| Compound | Space group | System | Method | Remark | Result |
|---|---|---|---|---|---|
| Be6CdHgTe8 | F-43m | - | DFT (r2SCAN) | - | cell volume per atom 25.7 Å3/atom |
| TlAlPAs | I41md | - | DFT-PBEsol | - | electronic density of states near the Fermi level (within about 0.2 eV) 0.383 states/eV per atom |
| calcium ferrite-type CaAl2O4 | Pnma | -1.5% biaxial strain in the (001) plane | PET-OMat-S (machine-learned potential) | - | ΔE vs. the undeformed cell 5.209 meV/atom; average in-plane stress (tensile positive) -5.860 GPa |
| TaNi6Si | P4/mmm | - | PET-OMat-S (machine-learned potential) | - | second-order elastic constant C<sub>44</sub> 121.0 GPa; ν<sub>H</sub> 0.316; longitudinal wave speed c<sub>L</sub> in a polycrystal 5.817 km/s; transverse wave speed c<sub>T</sub> in a polycrystalline solid 3.015 km/s; Debye temperature from elastic constants 444.7 K |
| Si<sub>2</sub>H<sub>7</sub>NS | Cc, monoclinic | +0.75% biaxial strain parallel to (001) | DFT (LDA) | doubtful | hole conductivity effective mass (directional harmonic mean) 1.708 m_0 |
| ordered La<sub>2</sub>Ru<sub>2</sub>Al<sub>0.5</sub>Ga<sub>0.5</sub> | C2, monoclinic | - | DFT (r2SCAN) | - | electronic density of states near the Fermi level (within about 0.2 eV) 0.456 states/eV per atom |
| Ag4NpO5 | I4/m | - | DFT-PBEsol | - | cell volume per atom 14.1 Å3/atom |
| YAlB<sub>2</sub>O<sub>6</sub> | R-3, rhombohedral | - | WC | doubtful | hole conductivity effective mass (directional harmonic mean) 1.357 m_0 |